Relaxed structures from a DFT study of these cases:
- bulk polar (Pca21) Hf0.5Zr0.5O2; ordered alloy, stress-free
- bulk rock-salt TaN; stress-free
- a shorted capacitor of polar (Pca21) Hf0.5Zr0.5O2 (001) between Ta-ended TaN(111) electrodes; 8 cation planes thick, ordered alloy, rock-salt TaN strained to fit the film, abrupt single-domain model

They can include metastable forms, forms that only their symmetry keeps from distorting, and reference structures, such as a clean host or a free molecule. Many lattices were held, and may come from another functional. Learned potentials proposed many of the starting structures, and made any amorphous part.

A periodic stack of film and electrode (24 Hf, 30 N, 90 O, 40 Ta and 24 Zr atoms), relaxed in r2SCAN+rVV10 with its third lattice vector free:
208
Lattice="5.2453 0 0 0.0046 15.1053 0 -2.0684 1.2963 30.8015" pbc="T T T"
Hf 0.035 9.862 0.05
O 0.866 6.434 0.693
O 3.521 10.797 0.702
O 3.552 0.821 0.779
O 0.885 1.341 0.774
O 3.459 5.751 0.768
O 0.89 11.475 0.85
O 4.091 3.393 1.148
O 1.412 3.802 1.053
O 4.162 8.388 1.052
O 1.52 8.842 1.081
O 4.069 13.444 1.07
O 1.447 13.889 1.061
Hf 0.189 2.415 2.431
Zr 2.807 4.735 2.435
Hf 0.225 7.428 2.423
Zr 2.85 9.868 2.42
Hf 0.202 12.543 2.44
Zr 2.82 14.861 2.422
O 4.572 0.77 3.239
O 1.95 1.422 3.202
O 4.58 5.795 3.204
O 1.95 6.442 3.182
O 4.593 10.865 3.215
O 1.954 11.501 3.229
O 3.875 3.415 3.7
O 1.222 3.773 3.67
O 3.887 8.469 3.65
O 1.238 8.817 3.662
O 3.873 13.507 3.683
O 1.242 13.874 3.686
Zr 2.515 7.455 4.944
Zr 2.505 2.405 4.975
Hf -0.12 4.772 4.962
Hf -0.104 9.808 4.951
Zr 2.511 12.488 4.984
Hf -0.122 14.845 4.977
O 3.38 0.723 5.723
O 0.747 1.403 5.732
O 3.381 5.763 5.682
O 0.759 6.448 5.712
O 3.397 10.8 5.705
O 0.761 11.472 5.742
O 4.091 3.406 6.226
O 1.446 3.786 6.214
O 4.102 8.443 6.217
O 1.461 8.823 6.219
O 4.095 13.47 6.244
O 1.448 13.854 6.242
Hf 0.206 2.431 7.493
Zr 2.831 4.788 7.487
Hf 0.226 7.474 7.485
Zr 2.844 9.817 7.498
Hf 0.221 12.497 7.509
Zr 2.838 14.841 7.514
O 1.958 1.435 8.219
O 4.603 5.793 8.216
O 1.968 6.489 8.219
O 1.971 11.511 8.237
O 4.581 0.759 8.274
O 4.594 10.828 8.266
O 3.893 3.423 8.741
O 1.252 3.794 8.741
O 3.907 8.453 8.769
O 1.259 8.84 8.774
O 3.9 13.481 8.788
O 1.258 13.861 8.788
Zr 2.52 2.415 10.01
Hf -0.108 4.784 9.999
Zr 2.508 7.476 10.033
Hf -0.115 9.805 10.043
Hf -0.118 14.825 10.043
Zr 2.509 12.483 10.054
O 3.376 5.766 10.701
O 3.393 0.733 10.803
O 0.758 1.391 10.776
O 0.764 6.451 10.793
O 3.383 10.792 10.778
O 0.75 11.48 10.803
O 4.099 3.418 11.242
O 1.452 3.772 11.244
O 4.091 8.443 11.324
O 1.45 8.833 11.325
O 4.093 13.47 11.331
O 1.446 13.848 11.331
Hf 0.198 2.435 12.517
Zr 2.821 4.804 12.51
Hf 0.243 7.495 12.577
Zr 2.859 9.823 12.604
Hf 0.227 12.49 12.604
Zr 2.846 14.819 12.586
O 1.899 1.39 13.317
O -0.665 5.807 13.253
O 1.945 6.469 13.348
O 1.979 11.526 13.33
O -0.72 0.814 13.43
O -0.645 10.816 13.366
O 3.9 3.414 13.729
O 1.278 3.805 13.727
O 3.939 8.423 13.888
O 1.3 8.87 13.886
O 3.939 13.469 13.869
O 1.277 13.896 13.888
Hf -0.132 4.768 14.998
Zr 2.475 2.41 15.052
Zr 2.425 7.513 15.193
Hf -0.183 9.722 15.187
Zr 2.44 12.549 15.176
Hf -0.186 14.849 15.161
O 3.761 6.096 15.943
O 1.091 6.116 16.014
O 3.761 11.131 16.016
O 1.087 11.173 16
O 1.091 1.089 16.104
O 3.828 3.633 16.144
O 3.747 1.108 16.159
O 1.157 3.539 16.157
O 1.09 8.589 16.426
O 3.756 8.623 16.44
O 1.079 13.662 16.399
O 3.761 13.736 16.356
Hf -0.209 2.48 17.412
Zr 2.506 4.808 17.385
Hf -0.272 7.122 17.412
Hf -0.215 12.292 17.414
Zr 2.396 15.024 17.44
Zr 2.405 10.08 17.482
Ta 0.496 4.652 19.653
Ta 3.176 3.084 19.775
Ta 3.204 6.194 19.843
Ta 0.493 10.651 19.846
Ta 3.163 12.173 19.762
Ta 0.534 1.573 20.082
Ta 0.571 7.672 20.11
Ta 3.21 9.14 20.079
Ta 0.514 13.731 20.066
Ta 3.249 15.204 20.087
N 1.406 3.211 21.012
N 1.426 5.995 21.027
N 1.441 12.129 21.058
N -1.271 4.617 21.203
N 1.475 9.283 21.22
N -1.282 1.741 21.324
N -1.215 7.554 21.341
N -1.276 10.763 21.284
N -1.31 13.577 21.318
N 1.539 15.19 21.298
Ta 2.128 4.601 22.445
Ta -0.324 15.211 22.445
Ta 2.128 1.714 22.55
Ta -0.212 3.137 22.519
Ta -0.196 6.105 22.504
Ta 2.123 7.58 22.451
Ta -0.295 9.181 22.456
Ta -0.225 12.199 22.529
Ta 2.145 10.75 22.564
Ta 2.133 13.597 22.572
N 3.175 6.119 23.642
N 3.123 9.127 23.616
N 3.196 3.155 23.72
N 3.111 15.236 23.672
N 3.224 12.195 23.775
N 0.383 1.573 23.947
N 0.408 7.671 23.903
N 0.365 13.772 23.939
N 0.409 4.621 23.991
N 0.388 10.646 23.957
Ta -1.467 4.664 25.119
Ta 1.465 6.152 25.114
Ta -1.436 7.669 25.087
Ta 1.462 9.163 25.1
Ta -1.459 10.623 25.105
Ta 1.4 12.221 25.092
Ta -1.443 1.606 25.171
Ta 1.433 3.119 25.161
Ta -1.437 13.765 25.156
Ta 1.452 15.204 25.176
N -0.437 3.164 26.536
N -0.46 6.159 26.518
N -0.445 9.162 26.521
N -0.483 12.191 26.519
N 2.182 4.675 26.622
N 2.152 7.624 26.595
N 2.134 10.71 26.568
N 2.126 13.676 26.634
N -0.455 15.176 26.581
N 2.137 1.594 26.668
Ta -1.318 4.623 27.949
Ta 1.242 6.18 27.936
Ta -1.319 7.691 27.923
Ta 1.314 9.135 27.905
Ta -1.36 10.65 27.914
Ta 1.216 12.16 27.912
Ta -1.301 1.628 27.967
Ta 1.324 3.168 27.969
Ta -1.374 13.698 27.99
Ta 1.297 15.191 28.025
O 2.218 7.61 29.245
O 2.104 10.691 29.165
O 2.133 4.803 29.291
O -0.582 6.171 29.258
O -0.55 12.146 29.254
O 2.09 13.548 29.26
Zr 0.431 3.57 30.701
Zr 0.51 8.673 30.715
Zr 0.463 13.746 30.696
Hf 3.07 16.22 30.73
Hf 3.053 6.112 30.765

A periodic stack of film and electrode (24 Hf, 30 N, 90 O, 40 Ta and 24 Zr atoms), relaxed in r2SCAN+rVV10 with its third lattice vector free:
208
Lattice="5.2453 0 0 0.0046 15.1053 0 0.3466 -1.2754 30.6995" pbc="T T T"
O 3.459 5.773 0.612
O 3.469 0.712 0.675
O 0.824 1.357 0.694
O 0.834 6.419 0.73
O 3.486 10.838 0.779
O 0.838 11.402 0.783
O 4.072 3.36 1.059
O 1.426 3.794 1.068
O 4.056 8.408 1.123
O 1.399 8.853 1.087
O 4.058 13.424 1.085
O 1.41 13.858 1.104
Hf 0.189 2.413 2.414
Zr 2.812 4.792 2.407
Hf 0.202 7.466 2.44
Zr 2.816 14.844 2.433
Zr 2.797 9.826 2.473
Hf 0.173 12.481 2.453
O 1.947 1.444 3.124
O 4.576 5.776 3.134
O 1.96 6.484 3.14
O 4.573 0.744 3.16
O 4.561 10.818 3.219
O 1.933 11.513 3.187
O 3.869 3.412 3.638
O 1.228 3.799 3.641
O 3.874 8.44 3.686
O 1.226 8.832 3.685
O 3.866 13.479 3.671
O 1.223 13.866 3.673
Hf 5.104 4.765 4.944
Zr 2.484 2.418 4.953
Zr 2.482 7.454 4.984
Hf 5.097 9.799 4.99
Zr 2.478 12.487 4.99
Hf 5.103 14.835 4.965
O 3.336 0.702 5.634
O 0.713 1.432 5.649
O 3.344 5.733 5.627
O 0.709 6.463 5.659
O 3.337 10.769 5.668
O 0.711 11.497 5.689
O 4.058 3.39 6.192
O 1.412 3.798 6.191
O 4.049 8.42 6.232
O 1.408 8.83 6.229
O 4.056 13.461 6.219
O 1.407 13.871 6.218
Zr 2.816 -0.262 7.497
Hf 0.195 2.433 7.475
Zr 2.816 4.776 7.484
Hf 0.198 7.47 7.5
Zr 2.815 9.81 7.518
Hf 0.194 12.501 7.503
O 1.962 1.468 8.14
O 4.59 0.726 8.171
O 4.591 5.759 8.169
O 1.965 6.502 8.153
O 4.59 10.79 8.191
O 1.962 11.54 8.161
O 3.891 3.398 8.728
O 1.245 3.808 8.729
O 3.895 8.427 8.763
O 1.244 8.842 8.767
O 3.891 13.466 8.753
O 1.25 13.88 8.751
Hf 5.096 -0.277 10.014
Zr 2.483 2.419 10.006
Hf 5.103 4.769 10.001
Zr 2.473 7.468 10.035
Hf 5.087 9.798 10.037
Zr 2.471 12.488 10.033
O 3.328 0.688 10.666
O 0.699 1.445 10.674
O 3.328 5.727 10.656
O 0.701 6.481 10.701
O 3.307 10.747 10.666
O 0.679 11.527 10.679
O 4.05 3.392 11.259
O 1.407 3.804 11.252
O 4.028 8.418 11.303
O 1.389 8.845 11.3
O 4.041 13.457 11.282
O 1.39 13.878 11.285
Zr 2.824 -0.284 12.543
Hf 0.203 2.433 12.507
Zr 2.815 4.786 12.523
Hf 0.188 12.492 12.547
Hf 0.201 7.49 12.554
Zr 2.809 9.819 12.58
O 1.988 1.48 13.142
O 1.99 11.593 13.121
O 4.609 0.719 13.203
O 4.611 5.745 13.177
O 1.975 6.513 13.194
O 4.623 10.735 13.152
O 3.914 3.402 13.785
O 1.264 3.801 13.776
O 3.904 8.399 13.846
O 1.247 8.854 13.846
O 3.901 13.449 13.816
O 1.26 13.895 13.824
Zr 2.521 2.385 14.996
Hf 5.116 4.786 15.006
Hf 5.081 -0.276 15.061
Zr 2.46 7.458 15.096
Hf 5.024 9.79 15.082
Zr 2.407 12.504 15.074
O 3.218 10.707 15.504
O 0.61 11.561 15.567
O 3.337 0.681 15.659
O 0.761 1.428 15.692
O 3.369 5.741 15.672
O 0.686 6.492 15.706
O 1.439 3.807 16.305
O 3.958 13.431 16.34
O 4.093 3.402 16.358
O 1.288 8.862 16.389
O 1.28 13.937 16.437
O 3.913 8.388 16.467
Hf 0.333 2.47 17.491
Zr 2.872 4.688 17.545
Hf 5.347 12.487 17.539
Zr 2.894 -0.402 17.647
Hf 0.232 7.536 17.602
Zr 2.678 9.893 17.56
O 4.587 10.606 17.884
O 2.009 11.837 17.895
O 4.291 1.065 18.119
O 1.763 6.259 18.105
O 1.718 1.175 18.505
O 4.437 5.997 18.586
Ta 4.5 10.513 19.911
Ta 1.873 11.958 19.946
Ta 4.268 1.449 20.073
Ta 1.679 2.91 20.068
Ta 4.27 4.463 20.125
Ta 1.784 5.967 20.111
Ta 1.649 -0.058 20.247
Ta 4.307 13.454 20.233
Ta 4.259 7.423 20.264
Ta 1.774 8.976 20.266
N 5.332 11.909 21.336
N 5.151 -0.063 21.412
N 5.19 2.925 21.365
N 5.331 5.918 21.361
N 5.194 9.002 21.355
N 2.572 1.447 21.547
N 2.5 4.414 21.523
N 2.563 10.528 21.528
N 2.466 13.506 21.518
N 2.462 7.45 21.619
Ta 3.513 5.965 22.722
Ta 3.539 9.013 22.744
Ta 3.514 -0.137 22.759
Ta 0.691 1.426 22.786
Ta 3.58 2.997 22.805
Ta 0.64 4.406 22.822
Ta 0.63 7.45 22.803
Ta 0.648 10.47 22.816
Ta 3.555 12.044 22.763
Ta 0.63 13.438 22.784
N 1.695 -0.132 23.944
N 1.729 2.92 23.933
N 1.703 8.956 23.934
N 1.691 5.96 23.963
N 1.709 11.997 23.974
N 4.125 1.418 24.178
N 4.088 4.535 24.248
N 4.104 7.506 24.228
N 4.115 10.502 24.22
N 4.117 13.531 24.272
Ta 5.182 -0.035 25.341
Ta 5.144 2.993 25.31
Ta 2.267 1.421 25.4
Ta 2.239 4.428 25.416
Ta 5.155 6.012 25.381
Ta 2.273 7.491 25.432
Ta 5.182 9.025 25.393
Ta 2.261 10.454 25.414
Ta 5.16 12.034 25.396
Ta 2.28 13.501 25.459
N 3.311 -0.043 26.576
N 3.308 2.951 26.581
N 3.254 5.957 26.623
N 3.347 8.995 26.617
N 3.285 11.996 26.622
N 0.55 1.502 26.754
N 0.481 4.44 26.775
N 0.535 7.5 26.82
N 0.597 10.528 26.832
N 0.472 13.537 26.8
Ta 1.471 -0.056 27.901
Ta 4.055 1.463 27.975
Ta 1.481 2.98 27.996
Ta 3.991 4.448 28.025
Ta 1.43 5.928 27.984
Ta 4.036 7.433 28.043
Ta 1.534 8.974 27.951
Ta 4.066 10.538 27.99
Ta 1.486 12.07 28.028
Ta 3.988 13.561 28.031
Zr 2.866 1.062 30.655
Hf 5.528 3.528 30.674
Zr 2.881 6.175 30.688
Hf 5.418 8.577 30.677
Zr 2.806 11.123 30.684
Hf 5.51 13.556 30.675
